Simulation summary

Y2PtZn3 (Pmm2), indium on the zinc site (In_Zn) (next to 2 Pt and 1 Zn), on 1 of 24 sublattice sites | PBEsol | substitution energy 0.21 eV
Y2Co4GaGe3 (P-4m2), silicon on the gallium site (Si_Ga), on 1 of 4 sublattice sites | PET-OMAD-S (machine-learned potential) | substitution energy -0.77 eV
In2SnTe (I-42d), bismuth on the tin site (Bi_Sn), on 1 of 8 sublattice sites | PBEsol (remark: doubtful) | substitution energy 0.05 eV
YPdZn4 (F-43m), Hf substituting for Y, 1 in 4 | MACE-MPA-0 (machine-learned potential) (remark: doubtful: the cells may differ in a second way, such as a distortion that only some of them made, so their differences needn't come from the stated change) | substitution energy 0.90 eV
3R-indium monoselenide, gold on the indium site (Au_In) (site 2 of 2), on 1 of 14 sublattice sites | r2SCAN+rVV10 | substitution energy 2.17 eV
Hf5Si4 (P4_12_12), arsenic on the silicon site (As_Si) (site 1 of 2), on 1 of 16 sublattice sites | HSE06 (remark: doubtful: it includes the strain energy of another functional's geometry) | substitution energy -0.43 eV
Pb5Sn2Se2Te5 (Cm), lithium on the lead site (Li_Pb) (site 2 of 5), on 1 of 15 sublattice sites | BEEF-vdW (remark: doubtful: it includes the strain energy of another functional's geometry) | substitution energy -0.26 eV
1T-PtSe2 (P-3m1), Ti substituting for Pt, 1 in 9 | r2SCAN+rVV10 (remark: doubtful: it includes the strain energy of another functional's geometry) | substitution energy -1.91 eV
CaTl2O4 (Cmcm), barium on the calcium site (Ba_Ca), on 1 of 6 sublattice sites | MACE-MPA-0 (machine-learned potential) | substitution energy 0.96 eV
In5As3S3 (Pm), zinc on the indium site (Zn_In) (next to 4 As), on 1 of 15 sublattice sites | r2SCAN | substitution energy 0.74 eV
BaTaRuAs2 (I-4m2), aluminum on the arsenic site (Al_As), on 1 of 10 sublattice sites | r2SCAN+SOC (remark: doubtful: it includes the strain energy of another functional's geometry) | substitution energy 1.87 eV
Hf4ZrSe6Te4 (P3m1), antimony on the tellurium site (Sb_Te) (site 2 of 4), on 1 of 12 sublattice sites | SCAN+rVV10 (remark: doubtful: it includes the strain energy of another functional's geometry) | substitution energy 1.54 eV
B2 VRu, potassium on the vanadium site (K_V), on 1 of 16 sublattice sites | r2SCAN+SOC (remark: doubtful: it includes the strain energy of another functional's geometry) | substitution energy 5.15 eV
MnGa2O4 (I-4), Al substituting for Ga (site 2 of 2), 1 in 10 | PBEsol | substitution energy -2.78 eV
Ni2Ag2In5Bi (P3m1), lead on the indium site (Pb_In) (6-fold site), on 1 of 15 sublattice sites | r2SCAN | substitution energy 0.56 eV
orthorhombic lanthanum cuprate, gallium on the copper site (Ga_Cu), on 1 of 4 sublattice sites | HSE06 | substitution energy -2.99 eV
La3CoSn (Pm-3m), Ir substituting for Co, 1 in 8 | MACE-MPA-0 (machine-learned potential) | substitution energy -0.75 eV
stibnite antimony trisulfide (Pnma), mercury on the antimony site (Hg_Sb) (3-fold site), on 1 of 16 sublattice sites | HSE06+D3(BJ) (remark: doubtful: it includes the strain energy of another functional's geometry) | substitution energy 1.71 eV
HfGe3O8 (P2/m), silver on the germanium site (Ag_Ge) (site 2 of 2), on 1 of 12 sublattice sites | PBEsol | substitution energy 6.54 eV
Li2CuAs (P-3m1), zinc on the lithium site (Zn_Li), on 1 of 36 sublattice sites | PBEsol | substitution energy 1.63 eV
RbKHgTe (F-43m), lithium on the potassium site (Li_K), on 1 of 8 sublattice sites | r2SCAN+D3(BJ) | substitution energy 0.77 eV
Rb2Cu2TiS4 (P4_2/mcm), zirconium on the titanium site (Zr_Ti), on 1 of 4 sublattice sites | LDA (remark: doubtful: it includes the strain energy of another functional's geometry) | substitution energy 0.15 eV
CaY3 (P-6m2), Sr substituting for Y (next to 12 Y), 1 in 27 | PBEsol | substitution energy 0.78 eV
Ag2Al2SSe3 (C2), iodine on the sulfur site (I_S), on 1 of 4 sublattice sites | r2SCAN | substitution energy 2.76 eV